First-principles data

third intermediate in the aqueous cleavage of the Si-O bond of Si(OSiH3)2F-OSiH3 (a cluster model of SiO2) by acid hydrolysis with H3O⁺, 3 further explicit waters, etchant at 1 mol/L, associative path; at this point: adduct
functional: B3LYP-D4/C-PCM
Si–O_LG distance (LG: leaving group): 1.972 Å

second saddle point along the reaction coordinate for Si–O cleavage by OH⁻ in water (SiO2 modeled as a SiF3-OSiH3 cluster), 4 further explicit waters, etchant at 1 mol/L, associative path; at this point: Si-O forms
functional: B3LYP-D4/C-PCM
Si–O_LG distance (LG: leaving group): 1.679 Å
magnitude of the imaginary frequency ν‡: 46 1/cm
forming Si–O bond distance: 2.505 Å
angle θ between the incipient bond and the bond to the leaving group (LG): 176 °

third intermediate in the aqueous cleavage of the Si-O bond of Si(OH)3-OC2H5 (a cluster model of deposited SiO2) by water, 3 further explicit waters, in pure water, associative path; at this point: adduct
functional: B3LYP-D4/C-PCM
Si–O_LG distance (LG: leaving group): 2.016 Å

the second transition state in the aqueous cleavage of the Si-O bond of Si(CH=CH2)(CH3)2-OSiH3 (a cluster model of a silylated oxide or low-k film) by water (helped by H3PO4), 3 further explicit waters, etchant at 1 mol/L, associative path; at this point: Si-O breaks and 2 H transfers
functional: B3LYP-D4/C-PCM
Si–O_LG distance (LG: leaving group): 2.262 Å
magnitude of the imaginary frequency ν‡: 80 1/cm

fourth transition state in the aqueous cleavage of the Si-O bond of SiF3-OAl(OH)3⁻ (a cluster model of a silicate of Al) by water, 3 further explicit waters, in pure water, associative path; at this point: Si-O forms
functional: B3LYP-D4/C-PCM
Si–O_LG distance (LG: leaving group): 1.756 Å
magnitude of the imaginary frequency ν‡: 87 1/cm
forming Si–O bond distance: 2.701 Å
angle θ between the incipient bond and the bond to the leaving group (LG): 75 °

the gas-phase protolysis SiBr4 + CH3CH(CH3)OH → SiBr3OCH(CH3)2 + HBr
functional: ωB97X-D3(BJ)
new Si–O bond length in the first product: 1.61 Å
Mayer bond index for the Si-O bond formed in the first product: 1.32
Hirshfeld stockholder charge on the first product's silicon atom: 0.34 e
new H–Br bond length in the second product: 1.42 Å
Mayer bond order of the new H-Br bond in the second product: 0.99

fifth transition state in the aqueous cleavage of the Si-O bond of SiF3-OSi(OH)3 (a cluster model of SiO2) by acid hydrolysis with H3O⁺, 2 further explicit waters, etchant at 1 mol/L, associative path; at this point: Si-O breaks
functional: B3LYP-D4/C-PCM
Si–O_LG distance (LG: leaving group): 2.383 Å
magnitude of the imaginary frequency ν‡: 44 1/cm

fourth transition state in the aqueous cleavage of the Si-O bond of SiF3-OTi(OH)3 (a cluster model of a silicate of Ti) by OH⁻, 3 further explicit waters, etchant at 1 mol/L, associative path; at this point: Si-O breaks
functional: B3LYP-D4/C-PCM
Si–O_LG distance (LG: leaving group): 2.721 Å
magnitude of the imaginary frequency ν‡: 49 1/cm

first transition state in the aqueous cleavage of the Si-O bond of Si(OSiH3)2(O⁻)-OSiH3 (a cluster model of SiO2 in an alkali) by acid hydrolysis with H3O⁺, 3 further explicit waters, etchant at 1 mol/L, associative path; at this point: Si-O forms
functional: B3LYP-D4/C-PCM
Si–O_LG distance (LG: leaving group): 1.647 Å
magnitude of the imaginary frequency ν‡: 84 1/cm
forming Si–O bond distance: 2.236 Å
angle θ between the incipient bond and the bond to the leaving group (LG): 80 °

Int2 (Si(OH)2F-OSi(OH)3 + H3PO4, Si–O cleavage, SiO2 cluster model, aq.), 1 further explicit water, etchant at 1 mol/L, associative path; at this point: adduct
functional: B3LYP-D4/C-PCM
Si–O_LG distance (LG: leaving group): 1.953 Å

third transition state in the aqueous cleavage of the Si-O bond of Si(OH)3-OH by water (helped by F⁻), 3 further explicit waters, etchant at 1 mol/L, associative path; at this point: Si-O breaks
functional: B3LYP-D4/C-PCM
Si–O_LG distance (LG: leaving group): 2.217 Å
magnitude of the imaginary frequency ν‡: 124 1/cm

the third intermediate in the aqueous cleavage of the Si-O bond of Si(OH)3-OSi(OH)3 (a cluster model of SiO2) by water, 6 further explicit waters, in pure water, associative path; at this point: adduct
functional: B3LYP-D4/C-PCM
Si–O_LG distance (LG: leaving group): 1.952 Å

pre-reaction complex of the gas-phase protolysis Si(OCH3)(OH)3 + H2O → Si(OH)4 + CH3OH, singlet spin state
functional: ωB97X-D3(BJ)
r(Si–O) of the scissile bond: 1.65 Å
MBO of the Si–O bond that breaks in the reaction: 1.09
r(H–O) of the scissile bond: 0.97 Å
MBO of the H–O bond that breaks in the reaction: 0.97
Si–O distance (bond formed in the reaction): 3.41 Å
Mayer bond order of the new Si–O bond made by the reaction: 0.04

first intermediate (IM1) of the aqueous SiF3-OSi(OH)3 + H3PO4 reaction (Si–O cleavage, SiO2 cluster model), 6 further explicit waters, etchant at 1 mol/L, associative path; at this point: adduct
functional: B3LYP-D4/C-PCM
Si–O_LG distance (LG: leaving group): 1.630 Å

gas-phase protonolysis TS for Si(OCH3)2(OH)2 + H2O → Si(OCH3)(OH)3 + CH3OH, S = 0 pathway
functional: ωB97X-D3(BJ)
length of the breaking Si–O bond: 1.82 Å
Si-O Mayer bond order (breaking bond): 0.71
length of the breaking H–O bond: 1.31 Å
H-O Mayer bond order (breaking bond): 0.38
forming Si–O bond length: 1.90 Å
forming-bond Si-O Mayer BO: 0.81

the third intermediate in the aqueous cleavage of the Si-O bond of Si(OH)2-O in the ring Si(OH)2O(SiH2O)3 (a cluster model of SiO2) by HF with HCl, 3 further explicit waters, etchant at 1 mol/L, its parts already together, associative path; at this point: adduct
functional: B3LYP-D4/C-PCM
Si–O_LG distance (LG: leaving group): 1.953 Å
new Si–F bond length: 1.677 Å
angle of the new bond relative to the bond to the leaving group: 176 °

the second transition state in the aqueous cleavage of the Si-O bond of Si(CH2OH)(OH)2-OSiH3 (a cluster model of a low-k film or a silane's monolayer) by F⁻, 3 further explicit waters, etchant at 1 mol/L, associative path; at this point: Si-O breaks
functional: B3LYP-D4/C-PCM
Si–O_LG distance (LG: leaving group): 2.396 Å
magnitude of the imaginary frequency ν‡: 120 1/cm

first intermediate in the aqueous cleavage of the Si-O bond of Si(OSiH3)(OH)F-OSiH3 (a cluster model of SiO2) by F⁻ with NH4⁺, 3 further explicit waters, etchant at 1 mol/L, its parts already together, associative path; at this point: adduct
functional: B3LYP-D4/C-PCM
Si–O_LG distance (LG: leaving group): 1.676 Å

transition state in the aqueous cleavage of the Si-O bond of Si(C(CH3)3)(CH3)2-OSiH3 (a cluster model of a silylated oxide or low-k film) by HF with H3O⁺, 3 further explicit waters, etchant at 1 mol/L, its parts already together, direct path with no adduct; at this point: Si-F forms, Si-O breaks and 3 H transfers
functional: B3LYP-D4/C-PCM
Si–O_LG distance (LG: leaving group): 1.913 Å
magnitude of the imaginary frequency ν‡: 252 1/cm
forming Si–F bond distance: 2.184 Å
angle θ between the incipient bond and the bond to the leaving group (LG): 173 °

the second intermediate in the aqueous cleavage of the Si-O bond of Si(OH)3-OH by water (helped by HF), 3 further explicit waters, etchant at 1 mol/L, associative path; at this point: adduct
functional: B3LYP-D4/C-PCM
Si–O_LG distance (LG: leaving group): 1.792 Å

second transition state in the aqueous cleavage of the Si-O bond of Si(OH)F2-OH by H2F3⁻, 3 further explicit waters, etchant at 1 mol/L, associative path; at this point: H transfer
functional: B3LYP-D4/C-PCM
Si–O_LG distance (LG: leaving group): 1.697 Å
magnitude of the imaginary frequency ν‡: 497 1/cm

first transition state in the aqueous cleavage of the Si-O bond of Si(OH)3-OSi(NH2)3 (a cluster model of silicon oxynitride) by HF with H3O⁺, 3 further explicit waters, etchant at 1 mol/L, its parts already together, associative path; at this point: Si-F forms
functional: B3LYP-D4/C-PCM
Si–O_LG distance (LG: leaving group): 1.646 Å
magnitude of the imaginary frequency ν‡: 184 1/cm
forming Si–F bond distance: 2.221 Å
angle θ between the incipient bond and the bond to the leaving group (LG): 83 °

the second intermediate in the aqueous cleavage of the Si-O bond of Si(OSiH3)3-OH (a cluster model of SiO2) by water (helped by F⁻), 3 further explicit waters, etchant at 1 mol/L, associative path; at this point: adduct
functional: B3LYP-D4/C-PCM
Si–O_LG distance (LG: leaving group): 2.019 Å

INT2 for Si–O bond cleavage in SiF3-OSiH3 (SiO2 cluster model) by aqueous OH⁻, 6 further explicit waters, etchant at 1 mol/L, associative path; at this point: adduct
functional: B3LYP-D4/C-PCM
Si–O_LG distance (LG: leaving group): 1.763 Å

Int2 (Si(OH)3-OSi(OH)3 + HF, Si–O cleavage, SiO2 cluster model, aq.), 4 further explicit waters, etchant at 1 mol/L, associative path; at this point: adduct
functional: B3LYP-D4/C-PCM
Si–O_LG distance (LG: leaving group): 1.887 Å
new Si–F bond length: 1.695 Å
angle of the new bond relative to the bond to the leaving group: 180 °

first transition state in the wet etching of SiO2 by F⁻(aq), modeled as Si-O bond breaking in the SiF3-OSi(OH)3 cluster, no further explicit waters, etchant at 1 mol/L, associative path; at this point: Si-F forms
functional: B3LYP-D4/C-PCM
Si–O_LG distance (LG: leaving group): 1.577 Å
magnitude of the imaginary frequency ν‡: 50 1/cm
forming Si–F bond distance: 2.971 Å
angle θ between the incipient bond and the bond to the leaving group (LG): 78 °

third TS in breaking the Si-O bond of the SiO2 model cluster SiF3-OSi(OH)3 with F⁻ ions in water, 2 further explicit waters, etchant at 1 mol/L, associative path; at this point: 2 H transfers
functional: B3LYP-D4/C-PCM
Si–O_LG distance (LG: leaving group): 1.871 Å
magnitude of the imaginary frequency ν‡: 488 1/cm

intermediate minimum on the reaction profile for Si–O scission by OH⁻ in the water-solvated SiO2 model cluster Si(OH)3-OSiH3, 6 further explicit waters, etchant at 1 mol/L, associative path; at this point: adduct
functional: B3LYP-D4/C-PCM
Si–O_LG distance (LG: leaving group): 1.790 Å

second transition state in the aqueous acid hydrolysis of the Si-O bond of Si(OH)F2-OSiH3 (a cluster model of SiO2) by H3O⁺, 1 further explicit water, etchant at 1 mol/L, associative path; at this point: H transfer
functional: B3LYP-D4/C-PCM
Si–O_LG distance (LG: leaving group): 1.803 Å
magnitude of the imaginary frequency ν‡: 121 1/cm

the third intermediate in the aqueous cleavage of the Si-O bond of SiF3-OSn(OH)3 (a cluster model of a silicate of Sn) by OH⁻, 3 further explicit waters, etchant at 1 mol/L, associative path; at this point: adduct
functional: B3LYP-D4/C-PCM
Si–O_LG distance (LG: leaving group): 1.810 Å

the transition state of the gas-phase ligand exchange Rh(hfac)(CO)2 + SiH2Cl2 → RhH(CO)2 + SiHCl2OC(CF3)(CHC(CF3)(O)), singlet path; hfac: hexafluoroacetylacetonate
functional: ωB97X-D3(BJ)
forming Si–O bond length: 1.76 Å
forming-bond Si-O Mayer BO: 0.79

second transition state in the aqueous acid hydrolysis of the Si-O bond of SiH(GeH3)2-OH (a cluster model of SiGe) by H3O⁺, 3 further explicit waters, etchant at 1 mol/L, associative path; at this point: Si-O breaks and H transfer
functional: B3LYP-D4/C-PCM
Si–O_LG distance (LG: leaving group): 2.378 Å
magnitude of the imaginary frequency ν‡: 487 1/cm